First-principles data

CuTi2O10P2(10-2) [P21/c] (top layer O, then O and Ti, from the bulk band edges) was studied in hybrid DFT (HSE06), where its electron affinity (EA) equals 4.51 eV.

Within DFT (r2SCAN), Mg5CaSe6(10-1) [C2/m] (top layer Se, then CaMg5Se4, from the bulk band edges) is found to have an electron affinity (EA) of 2.35 eV.

Within DFT (r2SCAN), orthorhombic NbKO3(100) (top layer a half layer of KO, then NbO2, from the bulk band edges) is found to have an electron affinity (EA) of 2.43 eV.

Within r²SCAN+rVV10, OsBr4(011) [Pbca] (top layer Br, then Br, OsBr3 and OsBr3, from the bulk band edges) is found to have an electron affinity (EA) of 5.96 eV.

Within DFT (r2SCAN), CdCu2SiSe4(001) [I-42m] (top layer a half layer of Cu, then 2 Se, from the bulk band edges) is found to have an electron affinity (EA) of 4.07 eV.

Within hybrid DFT (HSE06), IrCuSiS4(011) [Imma] (top layer a half layer of Ir, then Cu, from the bulk band edges) is found to have an electron affinity (EA) of 3.18 eV.

Within hybrid DFT (HSE06), the (001) surface of MgBeSn2As4 [I-4] (ending in half a plane of As over BeSn, from the bulk band edges) is found to have an electron affinity (EA) of 4.24 eV.

Within r²SCAN+rVV10, AuCsCl4(001) [C2/c] (top layer a half layer of Cs, then Cl, from the bulk band edges) is found to have an electron affinity (EA) of 4.37 eV.